Task: estimate the HSE06 result for Sc3AlN4 (space group P-43m).
Answer: Debye temperature from elastic wave velocities 573.8 K

Q: What does r²SCAN give for orthorhombic potassium lead tribromide (space group No. 63)?
A: The Debye temperature from elastic wave velocities is 126.9 K.

Q: What does PET-OMat-S (machine-learned potential) give for NdRu2CP (space group Cmcm)?
A: The Debye temperature from elastic wave velocities is 406.5 K.

Q: What does r²SCAN give for monoclinic Ti2B (space group No. 12)?
A: The Debye temperature from elastic wave velocities is 671.5 K.

Q: What does PBEsol give for monoclinic PtNiSb4 (space group No. 10)?
A: The Debye temperature from elastic wave velocities is 266.7 K.

Q: What does HSE06 give for monoclinic Cd2Si2Sb3As (space group No. 5)?
A: The Debye temperature from elastic wave velocities is 254.1 K.

Task: estimate the PET-OMAD-S (machine-learned potential) result for monoclinic Sc5GeS5 (space group No. 12).
Answer: Debye temperature from elastic wave velocities 468.6 K

Q: What does MACE-MPA-0 (machine-learned potential) give for orthorhombic V2Ga3Si (space group No. 43)?
A: The Debye temperature from elastic wave velocities is 385.9 K.

Q: What does PBEsol give for Li2TaO3 (space group C2/m)?
A: The Debye temperature from elastic wave velocities is 491.1 K.

Task: estimate the PBEsol result for orthorhombic Ti3MoZn2 (space group No. 65).
Answer: Debye temperature from elastic wave velocities 351.5 K

Task: estimate the PBEsol result for orthorhombic CaPdAl2Si (space group No. 42).
Answer: Debye temperature from elastic wave velocities 434.3 K

Q: What does r²SCAN give for HfRhSi (space group Pnma)?
A: The Debye temperature from elastic wave velocities is 417.3 K.